We ran ωB97M-V/SMD//B3LYP-D4 on the aqueous oxidation of the Si-Ge bond of Si(GeH3)3-GeH3 (a cluster model of SiGe) by ClO⁻ (3 further explicit waters, etchant at 1 mol/L, one-step oxidation) (remark: this method missed its lab check) and found that its reactant complex (RC) electronic energy relative to infinitely separated reactants is -28.1 kJ mol⁻¹, its electronic energy of the transition state relative to the separated reactants (Si-O forms, Ge-O forms, Si-Ge breaks and O-Cl breaks) is 8.5 kJ/mol and its electronic energy change from the isolated reactants to the product complex is -424.8 kJ mol⁻¹. We ran rev-vdW-DF2 on CoCp(CO)2 adsorbed on Si-terminated CoSi2(111) precovered with 3.4 (Cp) per nm² (cell cross-section 1.49 nm^2) (remark: the search may have missed a lower arrangement of the layer) and found that its net atoms-in-molecules (AIM) charge of the adsorbate is -0.03 e, its ΔWF on adsorption is -0.01 eV and its largest harmonic frequency of the adsorbed species is 3161 cm^-1. We ran rev-vdW-DF2 on Pd-substituted IrSi(011) (Si-terminated, one Si → Pd, site depth 2.7 Å) (lattice parameters b < a < c) and found that its perpendicular height of palladium measured from the outermost atoms of the clean surface is -2.40 angstrom, its shift of Pd from its lattice site is 0.26 angstrom, its nearest-neighbor Pd–Ir distance is 2.60 angstrom, its nearest-neighbor Pd–Si distance is 2.61 angstrom, its net charge on palladium (Bader partitioning) is -0.12 e and its maximum host-atom displacement is 0.54 angstrom. When a free-standing (110) film of 6 cation layers cut from rutile (P42/mnm) TiO2 (2×1 cell, bare, doped with 1 Ca for Ti and 1 O vacancy per 38 Å² cell, dopants in the outermost cation layer) is calculated with PBEsol on r2SCAN+rVV10 geometries (remark: not checked against measurements), the solution energy (taking up rock-salt CaO and giving off rutile TiO2) is 0.063 eV per Ca and the dopant-induced shift in the vacuum-level step ΔE_vac (dopant side minus far side) is -0.96 eV. We ran r2SCAN on an O atom (bonded to 2 In and 2 Zn; 3.47 Å from the defect) at an O vacancy with one H 2.1 Å away (charge -1; as H on metal; the missing O was bonded to 3 In; the metals nearest to the vacant site are In at 1.8 Å, In at 2.1 Å, In at 2.5 Å, In at 3.7 Å and In at 3.7 Å) in amorphous In-Ga-Zn oxide (In:Ga:Zn = 3:1:2) (remark: such values missed their lab check; a learned potential made the glass; the structure isn't a minimum in HSE06; it may ionize in a larger cell; metals trap two of the electrons, and in HSE06 such forms are almost never as stable as charge +1) and found that its ¹⁷O C_Q is -1.60 MHz and its electric-field-gradient (EFG) asymmetry η is 0.74. We ran HSE06 ΔSCF on r2SCAN+rVV10 geometries on a C atom (bonded to 3 H and B; one of 3 alike) of intact adsorbed BMe3 on Si(100)-(2×1) with one OH and one H coadsorbed on each dimer in a non-alternating arrangement along the row (adsorption density 0.85 nm⁻²) (remark: not checked against measurements; the surface is metastable, as it has a lower form) and found that its core-level C 1s binding-energy shift (relative to C bonded to 3 H and B in gaseous BMe3) is -2.33 eV. When a pair made of an Y substitutional on Zr and a H interstitial defect (Y_Zr–H_i) in ordered Hf0.5Zr0.5O2 (Pc) (polar orthorhombic phase, Hf and Zr in alternate (001) planes, charge +1, spin 1/2, about C1 symmetry, nucleus: Hf with 7 O at 2.09 to 2.26 Å, 2.1 Å from the atom with the most spin) is calculated with HSE06 (remark: a lower, rearranged state exists; the isotropic part lacks core polarization), the smallest-magnitude principal value of the ¹⁷⁷Hf hyperfine tensor is -17.3 MHz, the principal component of A(¹⁷⁷Hf) with the second-largest magnitude is -17.5 MHz and the ¹⁷⁷Hf HFC principal value A_ii (greatest in magnitude) is -19.1 MHz. When Pd on Sn's site in Zn2SnO4 (P4122) is calculated with G₀W₀@r2SCAN + r2SCAN relaxation energies (remark: less sure for a partly filled d or f shell; the host's gap may be too narrow; not converged with the cell's size; not checked against measurements), the (0/1+) thermodynamic transition level above the valence band edge is 0.44 eV and the acceptor ionization energy (1-/0) is 3.43 eV. When the transformation of SiHF3 plus S(O)2(OH)(OOH) into H2SO4 plus SiF3(OH) under aqueous conditions (1 M in pure H2O, no dissociation, no explicit solvent waters) is calculated with DLPNO-CCSD(T)/CBS//B3LYP-D4 plus ωB97M-V/SMD solvation (remark: checked against only a few measurements), the Gibbs free energy of reaction at 25 °C is -475.6 kJ mol⁻¹. When gaseous Ti(tBu)(OMe)3 (name: (tert-butyl)trimethoxotitanium) is calculated with PBE0-D3(BJ)//ωB97X-D3(BJ) (remark: not checked against measurements), the vertical ionization energy is 7.71 eV, the adiabatic ionization energy is 6.90 eV, the EA_ad is 0.28 eV and the VDE of the anion is 1.03 eV. When the complex of In(CH3)2Br with BBr2CH3 formed when In(CH3)3 and BBr3 exchange ligands in the gas phase (spin multiplicity 1) is calculated with r2SCAN-D4//ωB97X-D3(BJ) (remark: not checked against measurements), the ΔH(298 K) relative to separated reactants is -178.4 kJ mol⁻¹. We ran r2SCAN-D4/SMD//B3LYP-D4 on the aqueous cleavage of the Sn-O bond of SnF3-OSi(OH)3 (a cluster model of a silicate of Sn) by OH⁻ (3 further explicit waters, etchant at 1 mol/L, hydrolysis) (remark: this method missed its lab check; the change with temperature is unreliable; the metal has fewer neighbors than in many solids, so may react far more easily than its film; the metal may hold too few waters; ωB97M-V's barriers on metals are below measured ones; forms with a further bridge, which can be much lower, were left out) and found that its decadic logarithm of the Eyring–Polanyi rate per bond in s⁻¹ at 80 °C with etchant at 1 mol dm⁻³ is 5.2. When the reaction Ni(dmap)2* → Ni(CH3N(CH3)CH2C(CH3)O)(dmap)* + H* on Ni/Si-terminated NiSi(111) precovered with 7.8 Ni per nm² (1.54 nm² cell, dmap: 1-dimethylamino-2-propoxide) is calculated with RPBE//rev-vdW-DF2 (remark: the barrier may be too high, as the path starts above the reactants' lowest state; the clean surface was searched harder than the layer; it binds differently on the clean surface), the transition-state energy relative to that on the clean surface, both referenced to the gas phase is 1.11 eV. We ran RPBE on rescaled r2SCAN geometries on the V_N–C complex in Ta4N3 (I4/mmm) (energetically preferred inequivalent N site, C surrounded by 6 Ta, with vacancy formation, relative to diamond and elemental N) (remark: not checked against measurements) and found that its E_sol (no ZPE) is 0.23 eV. When the transition state of the gas-phase oxygen transfer NiCl2 + N2O → NiOCl2 + N2 (quintet path) is calculated with ωB97X-D3(BJ), the bond-breaking N···O distance is 1.39 angstrom, the Mayer bond order of the scissile nitrogen–oxygen bond is 0.95, the length of the developing nickel–oxygen bond is 2.05 angstrom and the forming-bond Ni-O Mayer BO is 0.37. We ran rev-vdW-DF2 on oxygen ingress at the Al/Co-terminated (110) face of CoAl (10.3 at./nm² of adsorbed O (7 per simulation cell), weakest-bound atom migrating from the shallower (≤ 2.15 Å) to the deeper (2.15–4.3 Å) subsurface region, most stable site in each, others as surface spectators) (remark: not checked against measurements; metastable, as a structure with another adatom moved lies lower; not the effective barrier, as the route passes a lower minimum that would trap the atom) and found that its saddle-point energy relative to the initial site, ZPE not included is 1.33 eV.